Computed values

Zr$_{3}$S$_{5}$Se, atomically thin sheet
functional: optB88-vdW
remark: doubtful
electron affinity: 5.40 eV

tetragonal ZrNbPb$_{2}$O$_{6}$ (space group No. 123), (001) plane strained biaxially by -1%
functional: DFT-PBE
cell volume per atom: 14.0 Å³/atom

rhombohedral Al$_{4}$C$_{2}$Sn (space group No. 160)
functional: PET-MAD-S 1.6 (machine-learned potential)
remark: without LO-TO splitting
highest Γ-point phonon frequency: 816 cm^-1

rhombohedral V$_{2}$CO (space group No. 166), (0001) plane strained biaxially by +2%
functional: DFT-PBEsol
theoretical band-gap energy: 0.00 eV